First-principles data

Task: estimate the r2SCAN result for Sc2TiAgN (P4/mmm).
Answer: B_0 126 GPa

Task: estimate the r2SCAN result for La3In3Al2 (Cmcm).
Answer: B_0 59 GPa

Task: estimate the r2SCAN result for Sc9ZrIn2 (P4/mmm).
Answer: B_0 64 GPa

Q: What does r2SCAN give for TbNiC2 (Amm2)?
A: The B_0 is 169 GPa.

Task: estimate the r2SCAN result for MgInAlS4 (Imma).
Answer: B_0 83 GPa

Task: estimate the r2SCAN result for ScZr12Al3 (P4/mmm).
Answer: B_0 96 GPa

Q: What does r2SCAN give for La8PdZn2 (C2/m)?
A: The B_0 is 37 GPa.

Q: What does r2SCAN give for MgPd2Pt (P4/mmm)?
A: The B_0 is 162 GPa.

Task: estimate the r2SCAN result for MgNiRhSn (F-43m).
Answer: B_0 146 GPa

Task: estimate the r2SCAN result for Mo3Zn3N (Fd-3m).
Answer: B_0 233 GPa

Task: estimate the r2SCAN result for CaLaPd2 (Amm2).
Answer: B_0 61 GPa

Q: What does r2SCAN give for Hf6AlSn2 (P-62m)?
A: The B_0 is 120 GPa.